When Ge-doped Σ11 (113)[11̄0] symmetric tilt grain boundary in bcc Mo (areal solute density 1/0.99 nm⁻²) is calculated with DFT-PBEsol (remark: the same calculation in r2SCAN missed its lab check), the segregation energy at the preferred site with respect to the substitutional position in bulk Mo (negative = exothermic) is -1.03 eV.